SrCa₂Pd (Cmcm, #63) was studied in DFT (PBEsol), where its net magnetic moment μ equals 0.00 μ_B/atom.
KNaNb2O6 (R3) was studied in r2SCAN meta-GGA, where its net magnetic moment μ equals 0.00 μ_B/atom.
Within r2SCAN meta-GGA, SbNTeO₇ (C2, #5) is found to have a net magnetic moment μ of 0.00 μ_B/atom.
ordered Na₀.₅Li₀.₅SbO₃ (R3, #146) was studied in r2SCAN meta-GGA, where its net magnetic moment μ equals 0.00 μ_B/atom.
KLi₂BO₃ (Amm2, #38) was studied in DFT (PBEsol), where its net magnetic moment μ equals 0.00 μ_B/atom.
Within r2SCAN meta-GGA, TiTa₂ (P3̄m1, #164) is found to have a net magnetic moment μ of 0.00 μ_B/atom.
Na2RhH5 (P4/mmm) was studied in r2SCAN meta-GGA, where its net magnetic moment μ equals 0.00 μ_B/atom.
Within r2SCAN meta-GGA, NaBaTeF (P4/nmm, #129) is found to have a net magnetic moment μ of 0.00 μ_B/atom.
TaOBr₂ (Pmmn, #59) was studied in r2SCAN+rVV10, where its net magnetic moment μ equals 0.00 μ_B/atom.
Within r2SCAN meta-GGA, TaTcSb (F-43m) is found to have a net magnetic moment μ of 0.00 μ_B/atom.
Pb2WO4F2 (Aea2) was studied in r2SCAN meta-GGA, where its net magnetic moment μ equals 0.00 μ_B/atom.
Ca₂ZnP₂ (Cmc2₁, #36) was studied in DFT (PBEsol), where its net magnetic moment μ equals 0.00 μ_B/atom.
Rb2AuSb (Cmcm) was studied in r2SCAN+rVV10, where its net magnetic moment μ equals 0.00 μ_B/atom.
Within r2SCAN meta-GGA, β′-Ni₂TiAl is found to have a net magnetic moment μ of 0.00 μ_B/atom.
CuHgSI (Pmc2₁, #26) was studied in r2SCAN+D4, where its net magnetic moment μ equals 0.00 μ_B/atom.
Th₂SnTe (R3̄m, #166) was studied in r2SCAN meta-GGA, where its net magnetic moment μ equals 0.00 μ_B/atom.
Within DFT (PBE), Ta₈Al (I4/mmm, #139) is found to have a net magnetic moment μ of 0.00 μ_B/atom.
Within r2SCAN meta-GGA, Rh₄InAs₃ (Imm2, #44) is found to have a net magnetic moment μ of 0.00 μ_B/atom.
Within r2SCAN meta-GGA, ZnAuPS₄ (I4̄, #82) is found to have a net magnetic moment μ of 0.00 μ_B/atom.
Within r2SCAN meta-GGA, Mg₂NiH₄ (magnesium nickel hydride) (P4₁2₁2, #92) is found to have a net magnetic moment μ of 0.00 μ_B/atom.
IF₇ (iodine heptafluoride) (Pmn2₁, #31) was studied in r2SCAN+rVV10, where its net magnetic moment μ equals 0.00 μ_B/atom.
ThIrAu (I4/mmm, #139) was studied in r2SCAN meta-GGA, where its net magnetic moment μ equals 0.00 μ_B/atom.
Within r2SCAN meta-GGA, SrSmO(BO₃) (R32, #155) (remark: 4f moments left out) is found to have a net magnetic moment μ of 0.00 μ_B/atom.
hexagonal Pd₂As was studied in r2SCAN meta-GGA, where its net magnetic moment μ equals 0.00 μ_B/atom.
MoBr2F (C2/m) was studied in rev-vdW-DF2, where its net magnetic moment μ equals 0.00 μ_B/atom.
Within r2SCAN meta-GGA, NaScSi₂O₆ (C2/c, #15) is found to have a net magnetic moment μ of 0.00 μ_B/atom.
NaLiCl2 (P4/mmm) was studied in r2SCAN meta-GGA, where its net magnetic moment μ equals 0.00 μ_B/atom.
Ba₂SiAs₄ (I4̄2d, #122) was studied in r2SCAN meta-GGA, where its net magnetic moment μ equals 0.00 μ_B/atom.
Within DFT (PBE), Ti₃PtN (I4/mcm, #140) is found to have a net magnetic moment μ of 0.00 μ_B/atom.
RbKTe (P4/nmm, #129) was studied in r2SCAN+rVV10, where its net magnetic moment μ equals 0.00 μ_B/atom.
Within r2SCAN meta-GGA, famatinite-type In₀.₂₅Ga₀.₇₅P is found to have a net magnetic moment μ of 0.00 μ_B/atom.
La₂ZnSb₄ (P4̄m2, #115) was studied in r2SCAN+rVV10, where its net magnetic moment μ equals 0.00 μ_B/atom.